Simulation summary

[transition-state theory with Eckart tunneling on ωB97M-V//ωB97X-D3(BJ)] gas-phase abstraction pathway from SiCl4 + CH3 to SiCl3 + CH3Cl: log10 of the ratio of reaction rate to collision rate at 100 °C in the high-pressure limit = -21.5, log10 of the ratio of reaction rate to collision rate at 200 °C in the high-pressure limit = -17.6, log10 of the ratio of reaction rate to collision rate at 300 °C in the high-pressure limit = -15.0, log10 of the ratio of reaction rate to collision rate at 400 °C in the high-pressure limit = -13.3
[transition-state theory with Eckart tunneling on ωB97M-V//ωB97X-D3(BJ)] Al(CH3)3 + SiH2Cl2 → Al(SiHCl2)(CH3)2 + CH4 (silylation, gas phase) (remark: not checked against measurements): log10 of the ratio of reaction rate to collision rate at 100 °C in the high-pressure limit = -22.8, log10 of the ratio of reaction rate to collision rate at 200 °C in the high-pressure limit = -19.2, log10 of the ratio of reaction rate to collision rate at 300 °C in the high-pressure limit = -16.7, log10 of the ratio of reaction rate to collision rate at 400 °C in the high-pressure limit = -15.0
[transition-state theory on r2SCAN+rVV10] bare Mo(110), reaction Mo(PhEt)2 → C16H19Mo* + H* (by C-H scission; Mo(PhEt)2 = bis(ethylbenzene)molybdenum) at a full inhibitor layer of aniline (bound by aniline → C6H6N* + ½ H2; 2.6 per nm²), 1.54 nm² cell, gas at 10 Pa (remark: not checked against measurements; a spectator ligand has slipped on or left its metal; a structure isn't fully relaxed; an unconfirmed saddle; the inhibitors move aside, over an unknown barrier; with estimated vibrations): log10 of the reactive sticking probability at 250 °C = -21.7
[transition-state theory on r2SCAN+rVV10] pristine W(110), reaction Mo(CO)6 → Mo(CO)5* + CO* at a full inhibitor layer of butanal (bound by butanal → C4H7O* + ½ H2; 4.0 per nm²), less one molecule per cell,, 1.48 nm² supercell, gas pressure 10 Pa (remark: not checked against measurements; an upper limit; with estimated vibrations): log10 of the reactive sticking probability at 250 °C = 0.0
[transition-state theory on HSE06-D3(BJ)//r2SCAN+rVV10] OH-terminated amorphous HfO2 (6.7 OH nm⁻²), reaction O-H* + Hf(NMe2)4 → O-Hf(NMe2)3* + HNMe2 (Hf(NMe2)4 = tetrakis(dimethylamido)hafnium) at a full inhibitor layer of butanethiol (bound by BuSH + OH* → C4H9S* + H2O; 3.3 per nm²), 1.19 nm² supercell, gas pressure 10 Pa (remark: not checked against measurements; no saddle was found; one patch of a glass that a learned potential made; the products lie above the transition state; with estimated vibrations): log10 of the reactive sticking probability at 250 °C = -7.5
[transition-state theory on optB88-vdW//r2SCAN+rVV10] a-MoO3 surface (4.1 OH nm⁻²) representing the native oxide of molybdenum, reaction Ru(tmm)(CO)3 → Ru(tmm)(CO)2* + CO (Ru(tmm)(CO)3 = tricarbonyl(trimethylenemethane)ruthenium) at a full inhibitor layer of acetic acid (bound by AcOH + OH* → C2H3O2* + H2O; 4.1 per nm²), 1.46 nm² supercell, gas pressure 10 Pa (remark: not checked against measurements; from a constrained structure, not a true saddle; one patch of a glass that a learned potential made; the reference layer relaxed to a lower form; with estimated vibrations): log10 of the reactive sticking probability at 250 °C = -14.0
[transition-state theory on r2SCAN+rVV10] OH-terminated amorphous Al2O3 (7.2 OH nm⁻²), reaction O-H* + Hf(NEtMe)4 → O-Hf(NEtMe)3* + HNEtMe (Hf(NEtMe)4 = tetrakis(ethylmethylamido)hafnium), 2.22 nm² supercell, gas pressure 10 Pa (remark: this method missed its lab check on sticking probabilities; an upper limit; no saddle was found; one patch of a glass that a learned potential made; the slab has a lower form; with estimated vibrations): log10 of the reactive sticking probability at 250 °C = 0.0
[transition-state theory on rev-vdW-DF2//r2SCAN+rVV10] pristine Cu(111), reaction AlH3(NMe3) → AlH2(NMe3)* + H* (AlH3(NMe3) = trihydrido(trimethylamine)aluminium), 0.88 nm² supercell, gas pressure 10 Pa (remark: this method missed its lab check on sticking probabilities; no saddle was found): log10 of the reactive sticking probability at 250 °C = 0.0
[transition-state theory with Eckart tunneling on ωB97M-V//ωB97X-D3(BJ)] gas-phase oxidative addition Ru(chd)(CO)2 + H2 → RuH2(chd)(CO)2, chd: 1,3-cyclohexadiene (remark: this method missed its lab check on rates; in ωB97M-V at 300 °C it's limited by collisions, so only an upper bound; a lower saddle may exist; overstated, as the saddle lies below the reactants; may be far slower at low pressure): log10 of the ratio of reaction rate to collision rate at 100 °C in the high-pressure limit = 0.0, log10 of the ratio of reaction rate to collision rate at 200 °C in the high-pressure limit = 0.0, log10 of the ratio of reaction rate to collision rate at 300 °C in the high-pressure limit = -0.1, log10 of the ratio of reaction rate to collision rate at 400 °C in the high-pressure limit = -0.4
[transition-state theory with Eckart tunneling on ωB97M-V//ωB97X-D3(BJ)] SiH2Cl2 + Si2Cl6 → SiH2ClSiCl3 + SiCl4 (silylation, gas phase) (remark: not checked against measurements): log10 of the ratio of reaction rate to collision rate at 100 °C in the high-pressure limit = -42.2, log10 of the ratio of reaction rate to collision rate at 200 °C in the high-pressure limit = -34.5, log10 of the ratio of reaction rate to collision rate at 300 °C in the high-pressure limit = -29.5, log10 of the ratio of reaction rate to collision rate at 400 °C in the high-pressure limit = -25.9
[transition-state theory on HSE06-D3(BJ)//r2SCAN+rVV10] methylated amorphous SiO2 with 2.8 × 10¹⁴ Si-CH3/cm² and 1.4 × 10¹⁴ OH/cm² (SiOCH model), reaction O-H* + Ta(NtBu)(NMe2)3 → O-Ta(NtBu)(NMe2)2* + HNMe2 (Ta(NtBu)(NMe2)3 = (tert-butylimido)tris(dimethylamido)tantalum), 1.45 nm² supercell, gas pressure 10 Pa (remark: r2SCAN+rVV10 missed its lab check on sticking probabilities; an upper limit; no saddle was found; one patch of a glass that a learned potential made; the slab may have a lower form): log10 of the reactive sticking probability at 250 °C = 0.0
[transition-state theory with Eckart tunneling on ωB97M-V//ωB97X-D3(BJ)] exchange reaction Nb(CH3)3Cl2(g) + AlH3(g) → NbH(CH3)2Cl2(g) + AlH2(CH3)(g) (remark: not checked against measurements; overstated, as the saddle lies below the reactants): log10 of the ratio of reaction rate to collision rate at 100 °C in the high-pressure limit = 0.0, log10 of the ratio of reaction rate to collision rate at 200 °C in the high-pressure limit = -0.1, log10 of the ratio of reaction rate to collision rate at 300 °C in the high-pressure limit = -0.4, log10 of the ratio of reaction rate to collision rate at 400 °C in the high-pressure limit = -0.9
[transition-state theory with Eckart tunneling on ωB97M-V//ωB97X-D3(BJ)] the gas-phase reaction MoOF4 + Si(OH)(OSiH3)3 → MoO(OSi(OSiH3)3)F3 + HF, second reactant: a molecular model of a lone silanol; surface modeled: silica (remark: not checked against measurements): log10 of the ratio of reaction rate to collision rate at 100 °C in the high-pressure limit = -8.3, log10 of the ratio of reaction rate to collision rate at 200 °C in the high-pressure limit = -8.1, log10 of the ratio of reaction rate to collision rate at 300 °C in the high-pressure limit = -7.9, log10 of the ratio of reaction rate to collision rate at 400 °C in the high-pressure limit = -7.8
[transition-state theory with Eckart tunneling on ωB97M-V//ωB97X-D3(BJ)] the gas-phase abstraction Ir(EtCp)(chd) + H → Ir(cyclo[CH2CHCHCHCHCH])(EtCp) + H2, chd: 1,3-cyclohexadiene (remark: not checked against measurements): log10 of the ratio of reaction rate to collision rate at 100 °C in the high-pressure limit = -4.7, log10 of the ratio of reaction rate to collision rate at 200 °C in the high-pressure limit = -4.3, log10 of the ratio of reaction rate to collision rate at 300 °C in the high-pressure limit = -3.9, log10 of the ratio of reaction rate to collision rate at 400 °C in the high-pressure limit = -3.7
[transition-state theory with Eckart tunneling on ωB97M-V//ωB97X-D3(BJ)] exchange reaction SiHCl3(g) + Al(C2H5)3(g) → SiHCl2CH2CH3(g) + Al(C2H5)2Cl(g) (remark: not checked against measurements): log10 of the ratio of reaction rate to collision rate at 100 °C in the high-pressure limit = -14.4, log10 of the ratio of reaction rate to collision rate at 200 °C in the high-pressure limit = -12.8, log10 of the ratio of reaction rate to collision rate at 300 °C in the high-pressure limit = -11.7, log10 of the ratio of reaction rate to collision rate at 400 °C in the high-pressure limit = -10.9
[transition-state theory with Eckart tunneling on ωB97M-V//ωB97X-D3(BJ)] gas-phase protolysis Rh(C2H4)2Cp + HCl → Rh(C2H4)2Cl + CpH (remark: this method missed its lab check on rates; a lower saddle may exist): log10 of the ratio of reaction rate to collision rate at 100 °C in the high-pressure limit = -19.0, log10 of the ratio of reaction rate to collision rate at 200 °C in the high-pressure limit = -15.9, log10 of the ratio of reaction rate to collision rate at 300 °C in the high-pressure limit = -13.8, log10 of the ratio of reaction rate to collision rate at 400 °C in the high-pressure limit = -12.4
[transition-state theory with Eckart tunneling on ωB97M-V//ωB97X-D3(BJ)] gas-phase reaction HfI4 + Si(NH2)(OSiH3)3 → Hf(NHSi(OSiH3)3)I3 + HI, second reactant: a molecular model of an amino group on oxide; surface modeled: silicon oxynitride (remark: not checked against measurements; the pair has a much lower bound form, so the molecule may stay on the site instead; another of the model's groups binds in the highest saddle, which may lie too low): log10 of the ratio of reaction rate to collision rate at 100 °C in the high-pressure limit = -9.6, log10 of the ratio of reaction rate to collision rate at 200 °C in the high-pressure limit = -9.3, log10 of the ratio of reaction rate to collision rate at 300 °C in the high-pressure limit = -9.0, log10 of the ratio of reaction rate to collision rate at 400 °C in the high-pressure limit = -8.7
[transition-state theory on rev-vdW-DF2//r2SCAN+rVV10] pristine Co(0001), reaction Mo(C6H6)2 → C12H11Mo* + H* (by C-H scission), 0.84 nm² supercell, gas pressure 10 Pa (remark: this method missed its lab check on sticking probabilities; a higher saddle may lie on the way; a structure isn't fully relaxed; crowded by its periodic images): log10 of the reactive sticking probability at 250 °C = 0.0
[transition-state theory with Eckart tunneling on ωB97M-V//ωB97X-D3(BJ)] the gas-phase reaction Si(CH3)3(N(CH3)2) + SiH(OSiH3)3 → Si(CH3)3(Si(OSiH3)3) + HN(CH3)2, second reactant: a molecular model of a hydride; surface modeled: silica (remark: not checked against measurements): log10 of the ratio of reaction rate to collision rate at 100 °C in the high-pressure limit = -33.0, log10 of the ratio of reaction rate to collision rate at 200 °C in the high-pressure limit = -27.5, log10 of the ratio of reaction rate to collision rate at 300 °C in the high-pressure limit = -23.9, log10 of the ratio of reaction rate to collision rate at 400 °C in the high-pressure limit = -21.4
[transition-state theory on r2SCAN+rVV10] pristine Pt(111), reaction H2 → H* + H*, 1.07 nm² supercell, gas pressure 10 Pa (remark: this method missed its lab check on barriers; its electronic state is in doubt; no saddle was found): log10 of the reactive sticking probability at 250 °C = 0.0
[transition-state theory with Eckart tunneling on ωB97M-V//ωB97X-D3(BJ)] formation of Rh(NH2)2Cl(PF3)2 from RhCl(PF3)2 and N2H4 by gas-phase oxidative addition (remark: this method missed its lab check on rates; spin-contaminated; needs a change of spin, so may be far slower; may be far slower at low pressure; the pair may be trapped as a complex): decadic logarithm of the fraction of reactive collisions for the singlet pathway in the infinite-pressure limit at 100 °C = -14.7, decadic logarithm of the fraction of reactive collisions for the singlet pathway in the infinite-pressure limit at 200 °C = -12.8, decadic logarithm of the fraction of reactive collisions for the singlet pathway in the infinite-pressure limit at 300 °C = -11.5, decadic logarithm of the fraction of reactive collisions for the singlet pathway in the infinite-pressure limit at 400 °C = -10.5
[transition-state theory with Eckart tunneling on ωB97M-V//ωB97X-D3(BJ)] the gas-phase reaction Al(CH3CH(CH3)O)(CH3)2 + Si(OH)(OSiH3)3 → Al(CH3CH(CH3)O)(CH3)(OH) + Si(CH3)(OSiH3)3, second reactant: a molecular model of a lone silanol; surface modeled: silica (remark: not checked against measurements): log10 of the ratio of reaction rate to collision rate at 100 °C in the high-pressure limit = -13.2, log10 of the ratio of reaction rate to collision rate at 200 °C in the high-pressure limit = -12.5, log10 of the ratio of reaction rate to collision rate at 300 °C in the high-pressure limit = -12.0, log10 of the ratio of reaction rate to collision rate at 400 °C in the high-pressure limit = -11.6
[transition-state theory with Eckart tunneling on ωB97M-V//ωB97X-D3(BJ)] exchange reaction BCl3(g) + SiH3N(CH3)2(g) → BCl2N(CH3)2(g) + SiH3Cl(g) (remark: not checked against measurements; overstated, as the saddle lies below the reactants): log10 of the ratio of reaction rate to collision rate at 100 °C in the high-pressure limit = -3.0, log10 of the ratio of reaction rate to collision rate at 200 °C in the high-pressure limit = -3.7, log10 of the ratio of reaction rate to collision rate at 300 °C in the high-pressure limit = -4.1, log10 of the ratio of reaction rate to collision rate at 400 °C in the high-pressure limit = -4.4
[transition-state theory with Eckart tunneling on ωB97M-V//ωB97X-D3(BJ)] formation of IrH(CH2CHCH2)(NH2)(CO)2 from Ir(CH2CHCH2)(CO)2 and NH3 by gas-phase oxidative addition (remark: this method missed its lab check on rates; may be far slower at low pressure): log10 of the ratio of reaction rate to collision rate at 100 °C in the high-pressure limit = -23.6, log10 of the ratio of reaction rate to collision rate at 200 °C in the high-pressure limit = -19.6, log10 of the ratio of reaction rate to collision rate at 300 °C in the high-pressure limit = -16.9, log10 of the ratio of reaction rate to collision rate at 400 °C in the high-pressure limit = -15.0